Calculated properties

formula & case & method & Hg–N coordination bond length for the ligand's amine group [angstrom] & shortest Hg–O(aqua) bond length [angstrom] & max. mercury–water bond length r(Hg–O$_{w}$) [angstrom] \\
\hline
aqueous [Hg(NH2OH)2(H2O)3]²⁺ & distorted square pyramidal, singlet, ligand bound by 2 amine N, protonated at O on N ×2; ligand, in any protonation state: hydroxylamine & B3LYP-D4/C-PCM with no outer waters & 2.153 & 2.568 & 2.748 \\